Computed values

As_Ga near the Al2O3/cation-terminated In0.5Ga0.5As(001) interface, 9.3 Å into the In0.5Ga0.5As from interface 2, the lower cation-terminated (001) face of In0.5Ga0.5As against Al2O3, at a site bonded to 4 As
functional: DFT-HSE06
remark: one site in one model; this method missed its lab check
isotropic hyperfine coupling constant A_iso of the 75As nucleus with the most spin density, charge state +1: 248.7 MHz